DFT results

transition-state theory on r²SCAN+rVV10 run on methylated amorphous SiO2 with 2.8 Si-CH3/nm² and 1.4 OH/nm² (model of SiOCH), reaction [C8H18O3P]* + Ru(tmm)(CO)3 → [C8H18O3P]Ru(tmm)(CO)2* + CO (Ru(tmm)(CO)3 = tricarbonyl(trimethylenemethane)ruthenium) at a full inhibitor layer of octylphosphonic acid (bound by OctPO3H2 + OH* → PC8H18O3* + H2O; 0.7 per nm²), supercell area 1.45 nm², p_gas = 10 Pa (remark: not checked against measurements; one patch of a glass that a learned potential made; the separated products may be too high; the slab may have a lower form; with estimated vibrations) finished: Arrhenius activation energy of the gaseous product's desorption step, 250 °C = 0.18 eV, log10 of the pre-exponential of the product desorption step in s⁻¹ at 250 °C = 14.0, log10 of the desorption rate constant of the gaseous product in s⁻¹ at 250 °C = 12.3
transition-state theory on optB88-vdW//r²SCAN+rVV10 run on a-HfO2 (6.7 OH/nm²), reaction O-H* + Hf(OtBu)4 → O-Hf(OtBu)3* + tBuOH (Hf(OtBu)4 = tetrakis(tert-butoxo)hafnium) at a full inhibitor layer of butylphosphonic acid (bound by BuPO3H2 + OH* → PC4H10O3* + H2O; 3.3 per nm²), less one molecule per cell,, supercell area 1.19 nm², p_gas = 10 Pa (remark: not checked against measurements; a surface atom is drawn up, over an unknown barrier; one patch of a glass that a learned potential made; the separated products may be too high; with estimated vibrations) finished: Arrhenius activation energy of the gaseous product's desorption step, 250 °C = 1.03 eV, log10 of the desorption rate constant of the gaseous product in s⁻¹ at 250 °C = 9.2
transition-state theory on optB88-vdW//r²SCAN+rVV10 run on a-Al2O3 (7.2 OH/nm²), reaction [C2H5O]* + MoOCl4 → Cl* + [C2H5O]MoOCl3 at a full inhibitor layer of ethanol (bound by EtOH + OH* → C2H5O* + H2O; 5.4 per nm²), less one molecule per cell,, supercell area 1.11 nm², p_gas = 10 Pa (remark: not checked against measurements; in the adsorbed product the ligand only bridges to the surface; one patch of a glass that a learned potential made; the slab has a lower form; with estimated vibrations) finished: Arrhenius activation energy of the gaseous product's desorption step, 400 °C = 1.25 eV, log10 of the desorption rate constant of the gaseous product in s⁻¹ at 400 °C = 9.5
transition-state theory on HSE06-D3(BJ)//r²SCAN+rVV10 run on amorphous Si3N4, surface groups: 4.3 NH2/nm² + 4.3 NH/nm², reaction Mo(CO)6 → Mo(CO)5* + CO, supercell area 1.16 nm², p_gas = 10 Pa (remark: not checked against measurements; its edge-sharing tetrahedra may be unusually reactive; one patch of a glass that a learned potential made; the slab has a lower form) finished: Arrhenius activation energy of the gaseous product's desorption step, 250 °C = 0.26 eV, log10 of the desorption rate constant of the gaseous product in s⁻¹ at 250 °C = 11.9
transition-state theory on r²SCAN+rVV10 run on amorphous TiO2 (4.1 OH per nm²) with Ru(tmm)(CO)3 chemisorbed as O-Ru(CO)3(tmm·H)* via H transfer from O-H* to the tmm ligand, reaction Ru(CO)3(tmm·H)* + H2 → RuH(CO)3(tmm·H)* + H* (with that H on an atom that held the fragment, and then RuC7H8O3 leaves to the gas), supercell area 1.46 nm², p_gas = 10 Pa (remark: not checked against measurements; one patch of a glass that a learned potential made) finished: Arrhenius activation energy of the gaseous product's desorption step, 250 °C = 0.78 eV, log10 of the pre-exponential of the product desorption step in s⁻¹ at 250 °C = 18.5, log10 of the desorption rate constant of the gaseous product in s⁻¹ at 250 °C = 11.0